r²SCAN predicts that tetragonal Ba2Zn4GeSi3 [#115] has an interband contribution to ε2 at 0.5 eV of 52, an interband contribution to ε2 at 0.75 eV of 24, an interband contribution to ε2 at 1 eV of 13, an interband contribution to ε2 at 1.25 eV of 7.9, an interband contribution to ε2 at 1.5 eV of 8.1 and an interband contribution to ε2 at 2 eV of 18.
HSE06 predicts that trigonal Tl3Cu2NiF9 [#164] has a calculated direct band gap of 2.44 eV.
r2SCAN+rVV10 shifted to the HSE06 gap predicts that SbCl3F2 [I-4] has a refractive index in the long-wavelength limit of 1.70, an optical dielectric constant of 2.89, a n(589 nm) of 1.73, a Δn(λ → ∞) of 0.005, an optical anisotropy Δn (589 nm) of 0.006 and a Vd of 27.
r²SCAN gives the 121Sb Mössbauer spectrum of MgZrNi2Sb2 [I-42d] a Sb isomer shift δ (vs. InSb) of 2.40 mm/s, an antimony nuclear quadrupole coupling e²Qq of 3.47 mm/s, a Vzz(Sb) of -7.92 ×10²¹ V/m² and an EFG asymmetry (Sb) of 0.78.
r²SCAN gives tetragonal BaPd2AsP [#139] a cell volume per atom of 21 Å³/atom.
r²SCAN gives LaTaNbGe2 [I-4m2] a spectral position of the reflectivity minimum of 450 nm and a reflectivity at the dip wavelength of 47 %.
r²SCAN gives orthorhombic BaIn2Ge2 [#62] an average Ba Bader charge of 1.33 e, an average In Bader charge of 0.25 e and an average Ge Bader charge of -0.92 e.
r2SCAN with spin–orbit coupling gives CsKYb2P2 [P4mm] a band gap Eg including spin-orbit coupling (r2SCAN) of 0.00 eV.
r2SCAN+rVV10 gives monoclinic C14H10Cu2N6O [#7] an average Bader volume of Cu of 13.2 Å^3, an average Bader volume of C of 11.0 Å^3, an average Bader volume of O of 16.0 Å^3, an average Bader volume of N of 16.1 Å^3 and an average Bader volume of H of 6.2 Å^3.
r²SCAN predicts that cubic Sc3Zn3N [#227] has a Vzz(Sc) of -3.81 ×10²¹ V/m², an EFG asymmetry (Sc) of 0.26, a magnitude of e²qQ/h at the Sc site of 20.3 MHz, a highest zero-field quadrupole resonance frequency of the Sc nuclei of 4.32 MHz, a Vzz(N) of -0.52 ×10²¹ V/m² and an EFG asymmetry (N) of 0.00.
r2SCAN+U gives monoclinic Bi2CuRuO6 [#14] a cell volume per atom of 13 Å³/atom.
r²SCAN gives CaNi2Ga [P63/mmc] a bulk elastic modulus of 74 GPa.